YCuGe (P63/mmc) was studied in r²SCAN, where its Vzz at the Ge nucleus equals 0.52 ×10²¹ V/m², its EFG asymmetry parameter η at the Ge site equals 0.00, its magnitude of CQ(Ge) equals 2.48 MHz and its highest-frequency Ge NQR line equals 0.413 MHz.

K3Li2RuF9 (P-3m1, no. 164) was studied in r2SCAN shifted to the HSE06 gap, where its ordinary refractive index at 589 nm equals 1.55 and its refractive index along the c axis at 589 nm equals 1.54.

BaAg2SnTe3Se (P1) was studied in r2SCAN+rVV10, where its bulk modulus B equals 30 GPa.

Within r2SCAN shifted to the HSE06 gap, CaGeS2 (Pmn21, no. 31) is found to have a static index of refraction (electronic only) of 3.04, a high-frequency dielectric constant of 9.22, a refractive index at 589 nm of 3.38, a birefringence Δn at long wavelengths of 0.382, a birefringence (λ = 589 nm) of 0.782 and an energy at which direct absorption first reaches 1 per micrometre of 1.59 eV.

Within r²SCAN, CrCoIr2 (Cmcm) is found to have a shear modulus of 126 GPa, a Young's modulus of elasticity of 321 GPa, a Poisson's ratio of 0.27, a mass per unit volume of 15.7 g/cm^3, a bulk modulus B of 233 GPa and a universal anisotropy factor AU of 0.33.

ZrTaCo (Fddd, no. 70) was studied in r²SCAN, where its real part ε1 of the complex permittivity for 633 nm light equals -5.6 and its imaginary permittivity ε″ at 633 nm equals 24.

Within r²SCAN, Zr4O (R-3, no. 148) is found to have a real part ε1 of the complex permittivity for 633 nm light of 0.96 and an imaginary permittivity ε″ at 633 nm of 24.

Within r2SCAN+rVV10 shifted to the HSE06 gap, LiTl2SnBr5 (Cmc21, no. 36) is found to have an energy at which direct absorption first reaches 1 per micrometre of 3.08 eV, a calculated absorption edge offset above Eg of 0.22 eV, an energy at which direct absorption first reaches 10 per micrometre of 3.71 eV, an absorption coefficient at 589 nm from direct transitions of 0.00 per μm and a maximum theoretical PV efficiency for a 0.5-micrometer-thick absorber (direct absorption only) of 3.1 %.

Within r2SCAN+rVV10, Ti2TaTe6 (C2/m, no. 12) is found to have a bulk modulus B of 32 GPa.

OsO3F2 (P21/c) was studied in HSE, where its calculated bandgap equals 3.78 eV.

MgSc2S3 (P-3m1, no. 164) was studied in r²SCAN, where its Vzz at the Mg nucleus equals 0.03 ×10²¹ V/m² and its Vzz at the Sc nucleus equals 0.02 ×10²¹ V/m².

Within r2SCAN+U+rVV10, Ni2(SeO3)(SeO4) (Cm, no. 8) is found to have an average partial charge on nickel by Bader partitioning of 1.40 e, an average partial charge on selenium by Bader partitioning of 2.51 e and an average partial charge on oxygen by Bader partitioning of -1.12 e.